DFT results

r2SCAN+rVV10 run on RbNpSnTe3 (P2_1/m) finished: electron effective mass mn* (density of states) = 0.84 m0, effective density of states in the conduction band at 300 K = 1.9e+19 per cm³, spacing of the two lowest conduction bands in the spin channel of the CBM = 0.36 eV, absolute energy difference between the majority- and minority-spin conduction band edges = 0.01 eV, hole eff. mass = 0.80 m0, valence-band density-of-states effective mass = 2.7 m0
DFT-r2SCAN run on CaNp(PO4)2 (C2) finished: electron effective mass mn* (density of states) = 16 m0, effective density of states in the conduction band at 300 K = 1.7e+21 per cm³, spacing of the two lowest conduction bands in the spin channel of the CBM = 0.15 eV, absolute energy difference between the majority- and minority-spin conduction band edges = 0.89 eV, hole eff. mass = 15 m0, valence-band density-of-states effective mass = 12 m0
r2SCAN+rVV10 run on Cs3NdBi2Te6 (C2/m) finished: electron effective mass mn* (density of states) = 0.77 m0, effective density of states in the conduction band at 300 K = 1.7e+19 per cm³, CB1–CB2 separation = 0.33 eV, hole eff. mass = 1.2 m0, valence-band density-of-states effective mass = 4.2 m0, VB effective density of states at 300 K = 2.1e+20 per cm³
r2SCAN+rVV10 run on Na2TlSbCl6 (R3) finished: electron effective mass mn* (density of states) = 9.5 m0, effective density of states in the conduction band at 300 K = 7.4e+20 per cm³, CB1–CB2 separation = 0.00 eV, hole eff. mass = 1.7 m0, valence-band density-of-states effective mass = 1.6 m0, VB effective density of states at 300 K = 5e+19 per cm³
r2SCAN+U run on NaBa4U3O12 (Im-3m) finished: electron effective mass mn* (density of states) = 11 m0, effective density of states in the conduction band at 300 K = 8.6e+20 per cm³, spacing of the two lowest conduction bands in the spin channel of the CBM = 0.00 eV, valence-band density-of-states effective mass = 45 m0, VB effective density of states at 300 K = 7.7e+21 per cm³, valence-band separation Ev1 − Ev2 within the VBM spin channel = 0.00 eV
r2SCAN+U+rVV10 run on MnB2I8 (C2/m) finished: electron effective mass mn* (density of states) = 1.9 m0, effective density of states in the conduction band at 300 K = 6.7e+19 per cm³, spacing of the two lowest conduction bands in the spin channel of the CBM = 0.14 eV, hole eff. mass = 1.2 m0, valence-band density-of-states effective mass = 1.6 m0, VB effective density of states at 300 K = 5e+19 per cm³
DFT-r2SCAN run on ScCmO3 (Pnma) finished: electron effective mass mn* (density of states) = 2.9 m0, effective density of states in the conduction band at 300 K = 1.3e+20 per cm³, spacing of the two lowest conduction bands in the spin channel of the CBM = 0.15 eV, hole eff. mass = 6.8 m0, valence-band density-of-states effective mass = 15 m0, VB effective density of states at 300 K = 1.4e+21 per cm³
r2SCAN+rVV10 run on Rb2MoSe2S (C2/m) finished: electron effective mass mn* (density of states) = 6.3 m0, effective density of states in the conduction band at 300 K = 3.9e+20 per cm³, spacing of the two lowest conduction bands in the spin channel of the CBM = 0.00 eV, hole eff. mass = 3.0 m0, valence-band density-of-states effective mass = 3.4 m0, VB effective density of states at 300 K = 1.6e+20 per cm³
r2SCAN+rVV10 run on Na3GaAs2 (Ibam) finished: electron effective mass mn* (density of states) = 0.91 m0, effective density of states in the conduction band at 300 K = 2.2e+19 per cm³, CB1–CB2 separation = 0.59 eV, hole eff. mass = 1.2 m0, valence-band density-of-states effective mass = 2.8 m0, VB effective density of states at 300 K = 1.2e+20 per cm³
r2SCAN+U run on ZnMoF6 (P-31c) finished: electron effective mass mn* (density of states) = 13 m0, effective density of states in the conduction band at 300 K = 1.1e+21 per cm³, spacing of the two lowest conduction bands in the spin channel of the CBM = 0.00 eV, hole eff. mass = 15 m0, valence-band density-of-states effective mass = 15 m0, VB effective density of states at 300 K = 1.4e+21 per cm³
r2SCAN+U run on CaUGe2O7 (C2) finished: electron effective mass mn* (density of states) = 13 m0, effective density of states in the conduction band at 300 K = 1.1e+21 per cm³, spacing of the two lowest conduction bands in the spin channel of the CBM = 0.02 eV, absolute energy difference between the majority- and minority-spin conduction band edges = 0.31 eV, hole eff. mass = 24 m0, valence-band density-of-states effective mass = 10 m0
DFT-r2SCAN run on SrAlCmO4 (I4mm) finished: electron effective mass mn* (density of states) = 0.92 m0, effective density of states in the conduction band at 300 K = 2.2e+19 per cm³, spacing of the two lowest conduction bands in the spin channel of the CBM = 0.56 eV, hole eff. mass = 2.2 m0, valence-band density-of-states effective mass = 4.4 m0, VB effective density of states at 300 K = 2.4e+20 per cm³
r2SCAN+U run on CaMg14FeO16 (Pmmm) finished: electron effective mass mn* (density of states) = 0.37 m0, effective density of states in the conduction band at 300 K = 5.6e+18 per cm³, spacing of the two lowest conduction bands in the spin channel of the CBM = 0.31 eV, hole eff. mass = 22 m0, valence-band density-of-states effective mass = 11 m0, VB effective density of states at 300 K = 9.3e+20 per cm³
DFT-r2SCAN run on Hf2ON2 (P1) finished: electron effective mass mn* (density of states) = 0.67 m0, effective density of states in the conduction band at 300 K = 1.4e+19 per cm³, CB1–CB2 separation = 0.67 eV, hole eff. mass = 1.9 m0, valence-band density-of-states effective mass = 3.0 m0, VB effective density of states at 300 K = 1.3e+20 per cm³
DFT-r2SCAN run on CsHSO4 (P2_1/m) finished: electron effective mass mn* (density of states) = 0.49 m0, effective density of states in the conduction band at 300 K = 8.6e+18 per cm³, CB1–CB2 separation = 1.30 eV, hole eff. mass = 27 m0, valence-band density-of-states effective mass = 17 m0, VB effective density of states at 300 K = 1.8e+21 per cm³
DFT-r2SCAN run on KSr2TaO5 (Immm) finished: electron effective mass mn* (density of states) = 2.7 m0, effective density of states in the conduction band at 300 K = 1.1e+20 per cm³, CB1–CB2 separation = 0.00 eV, hole eff. mass = 3.5 m0, valence-band density-of-states effective mass = 7.3 m0, VB effective density of states at 300 K = 5e+20 per cm³
r2SCAN+rVV10 run on C12H15ClFN (P2_1) finished: electron effective mass mn* (density of states) = 3.4 m0, effective density of states in the conduction band at 300 K = 1.6e+20 per cm³, CB1–CB2 separation = 0.26 eV, hole eff. mass = 5.8 m0, valence-band density-of-states effective mass = 5.0 m0, VB effective density of states at 300 K = 2.8e+20 per cm³
r2SCAN+U run on Ni2VBO6 (Pnma) finished: electron effective mass mn* (density of states) = 15 m0, effective density of states in the conduction band at 300 K = 1.4e+21 per cm³, spacing of the two lowest conduction bands in the spin channel of the CBM = 0.00 eV, hole eff. mass = 4.8 m0, valence-band density-of-states effective mass = 6.9 m0, VB effective density of states at 300 K = 4.5e+20 per cm³
r2SCAN+rVV10 run on C2H4Li2N2O6S (P21/c) finished: electron effective mass mn* (density of states) = 4.0 m0, effective density of states in the conduction band at 300 K = 2e+20 per cm³, CB1–CB2 separation = 0.00 eV, hole eff. mass = 13 m0, valence-band density-of-states effective mass = 14 m0, VB effective density of states at 300 K = 1.3e+21 per cm³
DFT-r2SCAN run on MoSb2O6 (P-1) finished: electron effective mass mn* (density of states) = 2.7 m0, effective density of states in the conduction band at 300 K = 1.1e+20 per cm³, CB1–CB2 separation = 0.36 eV, hole eff. mass = 1.7 m0, valence-band density-of-states effective mass = 3.7 m0, VB effective density of states at 300 K = 1.8e+20 per cm³
DFT-r2SCAN run on Rb4MgCdSn2 (C2/m) finished: electron effective mass mn* (density of states) = 0.71 m0, effective density of states in the conduction band at 300 K = 1.5e+19 per cm³, CB1–CB2 separation = 0.24 eV, hole eff. mass = 1.3 m0, valence-band density-of-states effective mass = 1.5 m0, VB effective density of states at 300 K = 4.8e+19 per cm³
DFT-r2SCAN run on SmMo2SbO9 (C2/c) finished: electron effective mass mn* (density of states) = 3.4 m0, effective density of states in the conduction band at 300 K = 1.6e+20 per cm³, CB1–CB2 separation = 0.00 eV, hole eff. mass = 12 m0, valence-band density-of-states effective mass = 7.6 m0, VB effective density of states at 300 K = 5.3e+20 per cm³
r2SCAN+rVV10 run on K2NaLiSe2 (Ibam) finished: electron effective mass mn* (density of states) = 0.28 m0, effective density of states in the conduction band at 300 K = 3.8e+18 per cm³, CB1–CB2 separation = 1.27 eV, hole eff. mass = 1.9 m0, valence-band density-of-states effective mass = 4.8 m0, VB effective density of states at 300 K = 2.6e+20 per cm³
r2SCAN+U run on VOF2 (P1) finished: electron effective mass mn* (density of states) = 6.9 m0, effective density of states in the conduction band at 300 K = 4.6e+20 per cm³, spacing of the two lowest conduction bands in the spin channel of the CBM = 0.03 eV, absolute energy difference between the majority- and minority-spin conduction band edges = 0.33 eV, hole eff. mass = 6.1 m0, valence-band density-of-states effective mass = 7.3 m0